{"compound": "Ga3InTeSe3", "space_group": "P3m1", "system": "+1.2% [1-100]/[11-20] shear strain", "method": "r²SCAN+D3(BJ)-ATM", "hole mass (harmonic mean over directions) [m_e]": 0.266, "energy relative to the unstrained cell [meV/atom]": 0.382, "shear stress [GPa]": 0.370}
{"compound": "Hf2CaSrO6", "space_group": "Fm-3m", "method": "DFT (r2SCAN)", "mean electron effective mass [m_e]": 0.51}
{"compound": "bct Sn", "space_group": "I4/mmm", "observed": "Sn (I41/amd): Young's modulus = 55 GPa (298 K); Sn (β, I41/amd): shear modulus = 18.4 GPa (293 K)", "method": "DFT (PBE)", "density of states within about 0.2 eV of the Fermi level [states/eV per atom]": 0.551, "mean Fermi velocity [10⁵ m/s]": 14.87, "shear modulus (Hill average) [GPa]": 11.55, "Young's modulus (Hill average) [GPa]": 32.02, "elastic constant C11 [GPa]": 51.75, "elastic constant C12 [GPa]": 39.94}
{"compound": "CoRh", "space_group": "P-6m2", "method": "DFT (PBE)", "Drude plasma energy (along c) [eV]": 5.565, "resistivity times mean free path, ρλ (mean over directions) [10⁻¹⁶ Ω m²]": 5.944, "resistivity times mean free path, ρλ (in the basal plane) [10⁻¹⁶ Ω m²]": 6.028, "Poisson's ratio (Hill average)": 0.280, "longitudinal speed of sound in a polycrystal [km/s]": 5.912, "transverse speed of sound in a polycrystal [km/s]": 3.268}
{"compound": "LaNdO3", "space_group": "P3m1", "method": "PBEsol0", "largest spin moment on one atom [μB]": 2.821}
{"compound": "VCuKN2", "space_group": "P-4m2", "system": "uniaxial strain ∥ [110]: -2%", "method": "DFT (PBEsol)", "volume [Å³/atom]": 14.7}
{"compound": "BiCuTe2", "space_group": "R3m", "system": "at a pressure of 4 GPa", "method": "DFT-LDA", "density of states within about 0.2 eV of the Fermi level [states/eV per atom]": 0.534, "mean Fermi velocity [10⁵ m/s]": 6.630}
{"compound": "HgCd4S5", "space_group": "P63mc", "method": "DFT (PBEsol)", "mean electron effective mass [m_e]": 0.08}